## La3ZnAlS7 [P63]
r2SCAN shifted to the HSE06 gap results
long-wavelength refractive index: 2.44
optical permittivity ε_opt: 5.97
589 nm refractive index: 2.57
optical birefringence (λ → ∞): 0.095
optical anisotropy Δn (589 nm): 0.111
reciprocal dispersive power: 15